Calculated properties

crystal & symmetry & case & theory & remark & static dielectric constant ε$_0$ \\
\hline
NaIrS$_2$ & R3m & - & r2SCAN meta-GGA & - & 11.6 \\
SrCaF2Br2 & P-1 & - & r2SCAN meta-GGA & - & 6.5 \\
Ca$_4$As$_2$ClI & R$\bar{3}$m & - & r2SCAN meta-GGA & - & 13.3 \\
KLaS2 & R-3m & +3% uniaxial strain along [1-100], other dimensions held & DFT (PBEsol) & - & 13.4 \\
InVO$_4$ & I4$_1$/a & - & DFT (PBEsol) & - & 21.9 \\
RbLiZrF$_6$ & P312 & - & r2SCAN meta-GGA & - & 5.8 \\
Mg2LiCuV2O8 & Amm2 & - & DFT (PBEsol) & - & 10.2 \\
ScInN$_2$ & R3m & - & DFT (PBEsol) & doubtful & 13.1 \\
Sr$_2$CaTe$_3$ & P$\bar{3}$m1 & - & DFT (PBEsol) & - & 11.9 \\
Zn$_5$S$_4$Se & R3m & - & DFT (PBEsol) & - & 9.3 \\
MgAl$_2$S$_4$ & P$\bar{4}$2m & - & r2SCAN+D3(BJ) & - & 6.8 \\
Be4SO3 & Amm2 & - & DFT (PBEsol) & - & 9.1 \\